With ωB97X-D3(BJ), we obtain for the gas-phase oxidative addition of SiH₄ to CoH(PF₃)₃ to form CoH₂(SiH₃)(PF₃)₃ a Hirshfeld charge q_Co in reactant 1 of -0.18 e, a length of the silicon–hydrogen bond that reacts in the second reactant of 1.48 Å, a Mayer bond order of the reacting Si-H bond in the second reactant of 0.96 and a Hirshfeld charge on Si in the second reactant of 0.29 e. With ωB97X-D3(BJ), we obtain for the gas-phase oxidative addition of H₂O to CoCl₂ to form CoH(OH)Cl₂ a Hirshfeld charge q_Co in reactant 1 of 0.44 e, a length of the oxygen–hydrogen bond that reacts in the second reactant of 0.96 Å, a Mayer bond order of the reacting O-H bond in the second reactant of 1.00 and a Hirshfeld charge on O in the second reactant of -0.33 e.